First-principles data

[Boltzmann equation in r2SCAN+U, with Hg's mass set to 24.3] Hg2W3O8 [P63mc], temperature: 300, mass of: Hg, mass: 24.3: share of the lattice thermal conductivity that is tunnelling between modes at 300 K by the Boltzmann equation in r2SCAN+U, with one element's mass changed = 7.31 %, share of the heat-carrying phonons' scattering that is by four-phonon collisions at 300 K by the Boltzmann equation in r2SCAN+U, with one element's mass changed = 8.9 %, free path beyond which half of the heat is carried at 300 K by the Boltzmann equation in r2SCAN+U, with one element's mass changed = 46.6 nm, lattice thermal conductivity along a at 300 K by the Boltzmann equation in r2SCAN+U, with one element's mass changed = 6.32 W/(m K), lattice thermal conductivity along b at 300 K by the Boltzmann equation in r2SCAN+U, with one element's mass changed = 6.32 W/(m K), lattice thermal conductivity along c at 300 K by the Boltzmann equation in r2SCAN+U, with one element's mass changed = 2.68 W/(m K)
[Boltzmann equation in r2SCAN+U, with Ca's mass set to 112.4] CaCu2O4 [I41/a], temperature: 300, mass of: Ca, mass: 112.4: share of the lattice thermal conductivity that is tunnelling between modes at 300 K by the Boltzmann equation in r2SCAN+U, with one element's mass changed = 2.22 %, share of the heat-carrying phonons' scattering that is by four-phonon collisions at 300 K by the Boltzmann equation in r2SCAN+U, with one element's mass changed = 4.1 %, free path beyond which half of the heat is carried at 300 K by the Boltzmann equation in r2SCAN+U, with one element's mass changed = 81.4 nm, lattice thermal conductivity along a at 300 K by the Boltzmann equation in r2SCAN+U, with one element's mass changed = 12.21 W/(m K), lattice thermal conductivity along b at 300 K by the Boltzmann equation in r2SCAN+U, with one element's mass changed = 12.21 W/(m K), lattice thermal conductivity along c at 300 K by the Boltzmann equation in r2SCAN+U, with one element's mass changed = 14.88 W/(m K)
[Boltzmann equation in r2SCAN+U, with Ga's mass set to 52] GaSbO4 [#65], temperature: 300, mass of: Ga, mass: 52.0: share of the lattice thermal conductivity that is tunnelling between modes at 300 K by the Boltzmann equation in r2SCAN+U, with one element's mass changed = 1.00 %, share of the heat-carrying phonons' scattering that is by four-phonon collisions at 300 K by the Boltzmann equation in r2SCAN+U, with one element's mass changed = 4.0 %, free path beyond which half of the heat is carried at 300 K by the Boltzmann equation in r2SCAN+U, with one element's mass changed = 63.4 nm, lattice thermal conductivity along a at 300 K by the Boltzmann equation in r2SCAN+U, with one element's mass changed = 36.71 W/(m K), lattice thermal conductivity along b at 300 K by the Boltzmann equation in r2SCAN+U, with one element's mass changed = 18.87 W/(m K), lattice thermal conductivity along c at 300 K by the Boltzmann equation in r2SCAN+U, with one element's mass changed = 47.89 W/(m K)
[Boltzmann equation in r2SCAN+U, with O's mass set to 48] W3TeO12 [#1], temperature: 300, mass of: O, mass: 48.0: share of the lattice thermal conductivity that is tunnelling between modes at 300 K by the Boltzmann equation in r2SCAN+U, with one element's mass changed = 7.03 %, share of the heat-carrying phonons' scattering that is by four-phonon collisions at 300 K by the Boltzmann equation in r2SCAN+U, with one element's mass changed = 5.2 %, free path beyond which half of the heat is carried at 300 K by the Boltzmann equation in r2SCAN+U, with one element's mass changed = 15.7 nm, lattice thermal conductivity along a at 300 K by the Boltzmann equation in r2SCAN+U, with one element's mass changed = 6.07 W/(m K), lattice thermal conductivity along b at 300 K by the Boltzmann equation in r2SCAN+U, with one element's mass changed = 6.77 W/(m K), lattice thermal conductivity along c at 300 K by the Boltzmann equation in r2SCAN+U, with one element's mass changed = 5.71 W/(m K)
[Boltzmann equation in r2SCAN+U, with Ga's mass set to 52] GaVO4 [Cmcm], temperature: 300, mass of: Ga, mass: 52.0: share of the lattice thermal conductivity that is tunnelling between modes at 300 K by the Boltzmann equation in r2SCAN+U, with one element's mass changed = 2.76 %, share of the heat-carrying phonons' scattering that is by four-phonon collisions at 300 K by the Boltzmann equation in r2SCAN+U, with one element's mass changed = 3.7 %, free path beyond which half of the heat is carried at 300 K by the Boltzmann equation in r2SCAN+U, with one element's mass changed = 47.1 nm, lattice thermal conductivity along a at 300 K by the Boltzmann equation in r2SCAN+U, with one element's mass changed = 16.71 W/(m K), lattice thermal conductivity along b at 300 K by the Boltzmann equation in r2SCAN+U, with one element's mass changed = 12.66 W/(m K), lattice thermal conductivity along c at 300 K by the Boltzmann equation in r2SCAN+U, with one element's mass changed = 11.56 W/(m K)